First-principles data

compound & symmetry & system & functional & remark & result \\
\hline
Ta₂AlC MAX phase & P6₃/mmc & - & DFT (r2SCAN) & - & D(E) averaged from about 0.2 eV below to about 0.2 eV above E_F 0.317 states/eV per atom \\
PrCoSi & P4/nmm & - & DFT (PBEsol) & - & D(E) averaged from about 0.2 eV below to about 0.2 eV above E_F 2.145 states/eV per atom; spin polarisation near the Fermi level 68.40 %; maximum local spin moment 1.919 μB \\
Mo₅Re & C2/m & - & DFT (PBEsol) & - & D(E) averaged from about 0.2 eV below to about 0.2 eV above E_F 0.776 states/eV per atom \\
Hf₃NiRh₂ & P4/mmm & - & DFT (PBEsol) & - & D(E) averaged from about 0.2 eV below to about 0.2 eV above E_F 0.901 states/eV per atom \\
GaPdMn₂N & P4/mmm & - & optB88-vdW+SOC & not the ground state & D(E) averaged from about 0.2 eV below to about 0.2 eV above E_F 0.619 states/eV per atom; maximum local spin moment 2.094 μB; largest magnitude of the atomic orbital moment μ_L 0.034 μB \\
TmTlTe₂ & R3̄m & - & DFT (PBEsol) & not the ground state & D(E) averaged from about 0.2 eV below to about 0.2 eV above E_F 2.490 states/eV per atom; average Fermi velocity 0.772 10⁵ m/s; spin polarisation near the Fermi level -85.83 %; maximum local spin moment 1.472 μB \\
CoWAs₂ & P6₃/mmc & - & DFT (r2SCAN) & - & D(E) averaged from about 0.2 eV below to about 0.2 eV above E_F 0.498 states/eV per atom; VRH shear modulus G 108.3 GPa; E_Hill 273.6 GPa; second-order elastic constant C11 295.9 GPa; second-order elastic constant C12 121.4 GPa; second-order elastic constant C13 141.0 GPa \\
PtCuPTe₂ & Cmc2₁ & - & WC & - & D(E) averaged from about 0.2 eV below to about 0.2 eV above E_F 0.250 states/eV per atom \\
NbAu₇ & Fm3̄m & - & WC & doubtful: a missing or small moment may come from starting with too little spin, or none & D(E) averaged from about 0.2 eV below to about 0.2 eV above E_F 1.146 states/eV per atom \\
TaNi & Pnma & - & hybrid DFT (HSE06) & - & D(E) averaged from about 0.2 eV below to about 0.2 eV above E_F 0.407 states/eV per atom \\
RuNi₂Cu₃ & Pm & +2% biaxial strain in the (010) plane & DFT (r2SCAN) & - & D(E) averaged from about 0.2 eV below to about 0.2 eV above E_F 1.058 states/eV per atom; strain energy 10.71 meV per atom; average in-plane stress (tensile positive) 7.146 GPa \\
Sr₂PtCd & R3m & - & hybrid DFT (HSE06) & - & D(E) averaged from about 0.2 eV below to about 0.2 eV above E_F 0.518 states/eV per atom \\